* Ge2SeSnTe2 (space group P3m1): DFT (PBE) frequency of the lowest Γ-point optical mode (negative values denote imaginary frequencies) 49.06 cm-1
* GeSiW (space group I4mm): DFT (PBE) frequency of the lowest Γ-point optical mode (negative values denote imaginary frequencies) 176.6 cm-1
* TiSiO4 (space group Pmc21): SevenNet-l3i5 (machine-learned potential) frequency of the lowest Γ-point optical mode (negative values denote imaginary frequencies) 35.16 cm-1
* AgCu2Ni (space group I-4m2): PET-OMat-S (machine-learned potential) frequency of the lowest Γ-point optical mode (negative values denote imaginary frequencies) 130.0 cm-1
* VMoPt4 (space group C2/m): MACE-MPA-0 (machine-learned potential) frequency of the lowest Γ-point optical mode (negative values denote imaginary frequencies) 73.57 cm-1
* CuInSSe (space group Cc): PET-OMat-S (machine-learned potential) frequency of the lowest Γ-point optical mode (negative values denote imaginary frequencies) 59.13 cm-1
* NbWSi4 (space group Cmmm): MACE-MPA-0 (machine-learned potential) frequency of the lowest Γ-point optical mode (negative values denote imaginary frequencies) 149.1 cm-1
* Ni5Pt (space group C2/m): SevenNet-l3i5 (machine-learned potential) frequency of the lowest Γ-point optical mode (negative values denote imaginary frequencies) 75.27 cm-1
* C2Hf3N (space group I4/mmm): MACE-MPA-0 (machine-learned potential) frequency of the lowest Γ-point optical mode (negative values denote imaginary frequencies) 129.4 cm-1
* Al2Ga2PtZn (space group R3m): SevenNet-l3i5 (machine-learned potential) frequency of the lowest Γ-point optical mode (negative values denote imaginary frequencies) 46.52 cm-1
* NiCo2SiGe (space group P-6m2): PET-OMat-S (machine-learned potential) frequency of the lowest Γ-point optical mode (negative values denote imaginary frequencies) 92.70 cm-1
* Ta2NbCN2 (space group Amm2): DFT (PBE) frequency of the lowest Γ-point optical mode (negative values denote imaginary frequencies) 162.4 cm-1